Simulation summary

scalar-relativistic LDA run on neutral Tc atom interacting with a neutral Re atom in vacuum, lowest electronic state found, relative to the separate atoms (remark: not checked against measurements; lacks spin-orbit coupling, which matters here) finished: interaction energy ΔE_int at 1.8 Å = -5.067 eV, interaction energy ΔE_int at 2 Å = -6.045 eV
scalar-relativistic LDA run on neutral Os atom interacting with a neutral Tl atom in vacuum, lowest electronic state found, relative to the separate atoms (remark: not checked against measurements) finished: interaction energy ΔE_int at 0.45 Å = 8043.9 eV, interaction energy ΔE_int at 0.5 Å = 5576.5 eV, interaction energy ΔE_int at 0.6 Å = 2881.9 eV, interaction energy ΔE_int at 0.7 Å = 1605.2 eV, interaction energy ΔE_int at 0.8 Å = 933.1 eV, interaction energy ΔE_int at 0.9 Å = 560.6 eV
scalar-relativistic MP2 run on neutral Re atom interacting with a neutral Ir atom in vacuum, lowest electronic state found, relative to the separate atoms (remark: not checked against measurements; lacks spin-orbit coupling, which matters here) finished: interaction energy ΔE_int at 1.1 Å = 177.6 eV, interaction energy ΔE_int at 1.2 Å = 106.7 eV, interaction energy ΔE_int at 1.4 Å = 35.84 eV, interaction energy ΔE_int at 1.5 Å = 18.91 eV